When LaCo2PN (space group Cmcm, No. 63) is calculated with r²SCAN, the average Bader charge of La is 1.72 e, the average Bader charge of Co is 0.35 e, the average Bader charge of P is -0.89 e and the average Bader charge of N is -1.52 e.

When RbLi2Be2F7 (space group P21/c, No. 14) is calculated with r²SCAN, the average Bader charge of Rb is 0.93 e, the average Bader charge of Li is 0.91 e, the average Bader charge of Be is 1.78 e and the average Bader charge of F is -0.90 e.

When CoVSe3 (space group Ama2, No. 40) is calculated with r2SCAN+rVV10, the average Bader charge of Co is 0.59 e, the average Bader charge of V is 1.40 e and the average Bader charge of Se is -0.66 e.

When C13H14Cl2CoN2 (space group Imm2) is calculated with r2SCAN+rVV10, the average Bader charge of N is -1.21 e, the average Bader charge of H is 0.16 e, the average Bader charge of Co is 1.17 e, the average Bader charge of C is 0.03 e and the average Bader charge of Cl is -0.69 e.

When SrPd12P6 (space group R-3m, No. 166) is calculated with r²SCAN, the average Bader charge of Sr is 1.52 e, the average Bader charge of Pd is -0.06 e and the average Bader charge of P is -0.14 e.

We ran r2SCAN+rVV10 on Ba2AuGaTe5 (space group Cmc21, No. 36) and found that its average Bader charge of Ba is 1.39 e, its average Bader charge of Au is -0.28 e, its average Bader charge of Ga is 0.65 e and its average Bader charge of Te is -0.63 e.

We ran r2SCAN+U on Na2CuFeO4 (space group P2/m, No. 10) and found that its average Bader charge of Na is 0.86 e, its average Bader charge of Cu is 1.37 e, its average Bader charge of Fe is 1.88 e and its average Bader charge of O is -1.24 e.

We ran r²SCAN on Ba8Ca2Mg (space group C2/m, No. 12) and found that its average Bader charge of Ba is 0.41 e, its average Bader charge of Ca is -0.86 e and its average Bader charge of Mg is -1.53 e.